First-principles data

- shorted FeCAP made of (001)-oriented Pca21 ZrO2 and (111)-oriented, titanium-terminated TiN electrodes, 8 cation planes thick, rock-salt TiN strained to fit the film, abrupt single-domain model, polarization counted from cubic fluorite, with 1/2 O added for each outermost cation at its top interface, polarized away from the top interface: r²SCAN+rVV10 (remark: the same calculation in HSE06 missed its lab check; a band edge is near the Fermi level in r2SCAN+rVV10, so carriers may spill into the film; electrons in the film probably pin an interface's barrier) φBn at the interface where P points from the electrode into the film 0.56 eV, n-type SBH (polarization into the interface) 0.24 eV, EF − EV at the interface that the polarisation points away from 3.86 eV, hole barrier Φh at the interface with positive bound polarization charge 4.19 eV
- slab of hexagonal wurtzite Al0.67Sc0.33N(0001) in contact on both sides with the (0001) surface of short-circuited ruthenium electrodes, 8 cation planes thick, ordered alloy with zigzag chains of the rarer cation, hcp Ru strained to fit the film, abrupt single-domain model, with 1/3 N removed for each outermost cation at its top interface, polarized toward the top interface: RPBE on r²SCAN+rVV10 geometries (remark: the same calculation in HSE06 missed its lab check) φBn at the interface where P points from the electrode into the film 1.19 eV, n-type SBH (polarization into the interface) 0.71 eV, EF − EV at the interface that the polarisation points away from 1.67 eV, hole barrier Φh at the interface with positive bound polarization charge 2.15 eV
- ferroelectric t-BaTiO3(001) (P4mm) between (001)-oriented platinum plates with no voltage across them, 17 cation planes thick, ending in TiO2, fcc Pt strained to fit the film, abrupt single-domain model, with Al in place of all the outermost cations at its top interface, polarized toward the top interface: r²SCAN+rVV10 (remark: the same calculation in HSE06 missed its lab check; carriers spilled into the film in r2SCAN+rVV10, so barriers and fields reflect a pinned band edge, not the interface) φBn at the interface where P points from the electrode into the film 0.34 eV, n-type SBH (polarization into the interface) -0.24 eV, EF − EV at the interface that the polarisation points away from 1.87 eV, hole barrier Φh at the interface with positive bound polarization charge 2.45 eV
- wurtzite Al0.67Sc0.33N(0001) thin-film capacitor with its top and bottom Mo(110) electrodes shorted together, 8 cation planes thick, ordered alloy with zigzag chains of the rarer cation, bcc Mo strained to fit the film, single domain, with 1/3 O added for each outermost cation at its top interface, polarized toward the top interface: PBEsol with a finer k-mesh on r²SCAN+rVV10 geometries (remark: the same calculation in HSE06 missed its lab check; an interface reacted) φBn at the interface where P points from the electrode into the film 0.75 eV, n-type SBH (polarization into the interface) 0.99 eV, EF − EV at the interface that the polarisation points away from 2.07 eV, hole barrier Φh at the interface with positive bound polarization charge 1.83 eV
- shorted FeCAP made of (001)-oriented Pca21 Hf0.5Zr0.5O2 and (100)-oriented, oxygen-terminated RuO2 electrodes, 8 cation planes thick, ordered alloy, rutile RuO2 strained to fit the film, abrupt single-domain model, polarization counted from cubic fluorite, with 1 O added for each outermost cation at its top interface, polarized toward the top interface: r²SCAN+rVV10 (remark: the same calculation in HSE06 missed its lab check; carriers spilled into the film in r2SCAN+rVV10, so barriers and fields reflect a pinned band edge, not the interface) φBn at the interface where P points from the electrode into the film 3.66 eV, n-type SBH (polarization into the interface) 5.16 eV, EF − EV at the interface that the polarisation points away from 1.01 eV, hole barrier Φh at the interface with positive bound polarization charge -0.49 eV
- (001)-oriented SrMoO3/P4mm-KNbO3/SrMoO3 heterostructure with SrO-terminated electrodes under short-circuit boundary conditions, 17 cation planes thick, ending in NbO2, cubic perovskite SrMoO3 strained to fit the film, started as one domain, polarity named as it started: PBEsol on r²SCAN+rVV10 geometries (remark: the same calculation in HSE06 missed its lab check; the film split into two opposed domains, so its polarization and field are only means; sensitive to the k-mesh; carriers spilled into the film in r2SCAN+rVV10, so barriers and fields reflect a pinned band edge, not the interface; rough, as the potential in the film isn't linear) φBn at the interface where P points from the electrode into the film -0.41 eV, n-type SBH (polarization into the interface) -0.41 eV, EF − EV at the interface that the polarisation points away from 1.93 eV, hole barrier Φh at the interface with positive bound polarization charge 1.94 eV
- (0001)-oriented wurtzite GaN between short-circuited vanadium-terminated VN(111) electrodes, 8 cation planes thick, rock-salt VN strained to fit the film, single domain: r²SCAN+rVV10 (remark: the same calculation in HSE06 missed its lab check; an interface reacted; carriers spilled into the film in r2SCAN+rVV10, so barriers and fields reflect a pinned band edge, not the interface; in GaN, electron barriers came out too high and hole barriers too low) φBn at the interface where P points from the electrode into the film -0.74 eV, n-type SBH (polarization into the interface) 1.48 eV, EF − EV at the interface that the polarisation points away from 3.02 eV, hole barrier Φh at the interface with positive bound polarization charge 0.79 eV
- shorted ferroelectric capacitor with P4mm KNbO3(001) meeting the terminal Ni plane of NiAl(001) at both interfaces, 16 cation planes thick, ending in NbO2 below and KO above, CsCl-type NiAl strained to fit the film, abrupt single-domain model, polarized toward the top interface, reached by spontaneous reversal from the opposite polarity: r²SCAN+rVV10 (remark: the same calculation in HSE06 missed its lab check; sensitive to the k-mesh; carriers spilled into the film in r2SCAN+rVV10, so barriers and fields reflect a pinned band edge, not the interface) φBn at the interface where P points from the electrode into the film 0.02 eV, n-type SBH (polarization into the interface) -0.14 eV, EF − EV at the interface that the polarisation points away from 1.96 eV, hole barrier Φh at the interface with positive bound polarization charge 2.12 eV
- shorted FeCAP made of (111)-oriented Pca21 HfO2 and Ru(0001) electrodes, 6 cation planes thick, hcp Ru strained to fit the film, abrupt single-domain model, polarization counted from cubic fluorite, with 1 O removed for each outermost cation at its top interface, polarized toward the top interface: HSE06 band edges on the r²SCAN+rVV10 line-up (remark: this method missed its lab check) φBn at the interface where P points from the electrode into the film 2.40 eV, n-type SBH (polarization into the interface) 2.01 eV, EF − EV at the interface that the polarisation points away from 3.68 eV, hole barrier Φh at the interface with positive bound polarization charge 4.06 eV
- short-circuited CoAl(110)/wurtzite ZnO(0001)/CoAl(110) capacitor, 8 cation planes thick, CsCl-type CoAl strained to fit the film, single domain: RPBE on r²SCAN+rVV10 geometries (remark: the same calculation in HSE06 missed its lab check; an interface reacted; carriers spilled into the film in r2SCAN+rVV10, so barriers and fields reflect a pinned band edge, not the interface) φBn at the interface where P points from the electrode into the film -0.99 eV, n-type SBH (polarization into the interface) 0.08 eV, EF − EV at the interface that the polarisation points away from 1.90 eV, hole barrier Φh at the interface with positive bound polarization charge 0.82 eV
- short-circuited Ir(111)/Hf0.5Zr0.5O2(111)/Ir(111) capacitor with the film in the ferroelectric Pca2_1 phase, 6 cation planes thick, ordered alloy, fcc Ir strained to fit the film, abrupt single-domain model, polarization counted from cubic fluorite, with 1 O removed for each outermost cation at its top interface, polarized toward the top interface: TASK on r²SCAN+rVV10 geometries (remark: the same calculation in HSE06 missed its lab check) φBn at the interface where P points from the electrode into the film 2.38 eV, n-type SBH (polarization into the interface) 1.57 eV, EF − EV at the interface that the polarisation points away from 2.90 eV, hole barrier Φh at the interface with positive bound polarization charge 3.71 eV
- (0001)-oriented wurtzite Ga0.67Sc0.33N between short-circuited aluminum-terminated NiAl(001) electrodes, 8 cation planes thick, ordered alloy with zigzag chains of the rarer cation, CsCl-type NiAl strained to fit the film, abrupt single-domain model: HSE06 band edges on the r²SCAN+rVV10 line-up (remark: this method missed its lab check) φBn at the interface where P points from the electrode into the film 1.19 eV, n-type SBH (polarization into the interface) 2.24 eV, EF − EV at the interface that the polarisation points away from 3.15 eV, hole barrier Φh at the interface with positive bound polarization charge 2.09 eV
- a shorted capacitor of tetragonal (P42/nmc) Hf0.5Zr0.5O2 (100) between Pt(110) electrodes, 8 cation planes thick, ordered alloy, clamped to the polar phase's lattice, pseudocubic indices, fourfold axis in the plane along the polar phase's long axis, fcc Pt strained to fit the film, abrupt single-domain model: HSE06 band edges on the r²SCAN+rVV10 line-up (remark: this method missed its lab check; the electrode is strained by up to 5.7%; an electrode reconstructed) two-interface average electron barrier Φe 2.63 eV, (Φp,top + Φp,bottom)/2 3.26 eV
- shorted FeCAP made of (001)-oriented Pca21 Hf0.5Zr0.5O2 and (111)-oriented, titanium-terminated TiN electrodes, 8 cation planes thick, ordered alloy, rock-salt TiN strained to fit the film, abrupt single-domain model, polarization counted from cubic fluorite, with Ta in place of all the outermost cations and 1/2 O added for each outermost cation at its top interface, polarized away from the top interface: spin-polarized r²SCAN+rVV10 on geometries relaxed without spin (remark: the same calculation in HSE06 missed its lab check; the film became distorted at an interface) φBn at the interface where P points from the electrode into the film 1.30 eV, n-type SBH (polarization into the interface) 0.37 eV, EF − EV at the interface that the polarisation points away from 3.27 eV, hole barrier Φh at the interface with positive bound polarization charge 4.21 eV
- shorted FeCAP made of (111)-oriented Pca21 ZrO2 and Ru(0001) electrodes, 6 cation planes thick, hcp Ru strained to fit the film, abrupt single-domain model, polarization counted from cubic fluorite, with 1/2 H added for each outermost cation at its top interface, polarized away from the top interface: r²SCAN+rVV10 (remark: the same calculation in HSE06 missed its lab check) φBn at the interface where P points from the electrode into the film 1.73 eV, n-type SBH (polarization into the interface) 1.86 eV, EF − EV at the interface that the polarisation points away from 2.64 eV, hole barrier Φh at the interface with positive bound polarization charge 2.51 eV
- slab of hexagonal wurtzite Al0.75Y0.25N(0001) in contact on both sides with the (0001) surface of short-circuited cobalt electrodes, 8 cation planes thick, ordered alloy with zigzag chains of the rarer cation, hcp Co strained to fit the film, abrupt single-domain model: PBEsol with a finer k-mesh on r²SCAN+rVV10 geometries (remark: the same calculation in HSE06 missed its lab check) φBn at the interface where P points from the electrode into the film 1.10 eV, n-type SBH (polarization into the interface) 1.35 eV, EF − EV at the interface that the polarisation points away from 1.62 eV, hole barrier Φh at the interface with positive bound polarization charge 1.37 eV